Formula; Space group; Theory; Formation energy [eV/atom]
Ta3MoRu4Au4; Imm2; GGA-PBEsol; -0.07